Computed values

Q: What does PBE give for the (001) face of tetragonal Sr₅Ge₃ (space group I4/mcm)?
A: The work function is 3.46 eV.

Q: What does r2SCAN+rVV10 give for rhombohedral Ca₃Sn₄Se₇ (space group R-3m)?
A: The computed band gap is 0.75 eV.

Task: estimate the r2SCAN result for LaRu2BeGa2 (space group P4/mmm).
Answer: volume 17.2 Å³ per atom

Q: What does r2SCAN give for cubic LaNi₄Cd (space group F-43m)?
A: The net magnetic moment is 0.13 μB per atom.